- Al4N3Sb [#115]: HSE06 hybrid DFT calculated energy gap 0.0 eV
- BaFeSbO6 [#149], moments aligned ferromagnetically: OFR2 calculated energy gap 0.9 eV
- TaTi3Si2 [#42]: HSE06 hybrid DFT calculated energy gap 0.0 eV
- Ag2CdGeSSe3 [P1]: r2SCAN meta-GGA calculated energy gap 0.4 eV
- NbOI3 [C2]: HSE06+D3(BJ) calculated energy gap 1.6 eV
- Zr2Ti2IrCu [#123]: AM05 calculated energy gap 0.0 eV
- NaO2I [C2/c]: HSE06 hybrid DFT calculated energy gap 2.0 eV
- B4BiAsSb2 [Amm2]: GW (G0W0@HSE06) calculated energy gap 1.1 eV
- Gd2AgZn [#123], ε_biax = -1% in the (001) plane: HSE06 hybrid DFT calculated energy gap 0.0 eV
- Nb5Mo3 [#123], uniaxially strained by -0.8% along [001]: SOGGA calculated energy gap 0.0 eV
- MgRuCo2C [#123]: optPBE-vdW calculated energy gap 0.0 eV
- Cd5S2Se2Te [#12]: r2SCAN meta-GGA calculated energy gap 0.0 eV